First-principles data

Task: estimate the HSE06 result for a defect pair of C-site P and Si-site vanadium in 4H-SiC (4H polytype, charge 0, spin 1, on the quasi-cubic site of C and the quasi-cubic site of Si, about C3v symmetry, nucleus: C with 4 Si at 1.93 to 1.94 Å and 1 V at 2.47 Å, 2.47 Å from the atom with the most spin).
Answer: ¹³C hyperfine tensor eigenvalue with the smallest absolute value -2.08 MHz, middle principal component of the carbon-13 HFC tensor (ordered by magnitude) -2.57 MHz, principal ¹³C hyperfine coupling constant of largest magnitude -2.57 MHz and core spin-polarisation contribution to the ¹³C Fermi contact term -1.05 MHz

Task: estimate the HSE06 result for a defect pair of B at a substitutional site and interstitial C (B_C–C_i) in cubic diamond (C) (charge 0, spin 1/2, about Cs symmetry, nucleus: C with 3 C at 1.25 to 1.44 Å and 1 B at 1.89 Å, part of the defect, 1.25 Å from the atom with the most spin).
Answer: ¹³C hyperfine tensor eigenvalue with the smallest absolute value -26.7 MHz, middle principal component of the carbon-13 HFC tensor (ordered by magnitude) -30.5 MHz, principal ¹³C hyperfine coupling constant of largest magnitude -46.5 MHz and core spin-polarisation contribution to the ¹³C Fermi contact term 6.79 MHz

Task: estimate the HSE06 result for a defect pair of O-site C and Al-site Mg (CO–MgAl) in alpha-Al2O3 [R-3c, rhombohedral] (charge -1, spin 1, about C1 symmetry, nucleus: C with 3 Al at 1.90 to 2.07 Å and 1 Mg at 2.20 Å, part of the defect and with the most spin).
Answer: ¹³C hyperfine tensor eigenvalue with the smallest absolute value -50.3 MHz, middle principal component of the carbon-13 HFC tensor (ordered by magnitude) 52.4 MHz, principal ¹³C hyperfine coupling constant of largest magnitude 59.9 MHz and core spin-polarisation contribution to the ¹³C Fermi contact term -79.4 MHz